Simulation summary

When Al2O3: α-Al2O3 with 1 Ga and 1 O added, and 1 Al removed, structure bb6ce8 is calculated with r2SCAN meta-GGA, the relative energy (starting structure = 0) is -0.36 eV.
When monoclinic lanthanum tantalate (space group C2/c, monoclinic) is calculated with r2SCAN meta-GGA, the formation enthalpy is -3.5 eV atom⁻¹.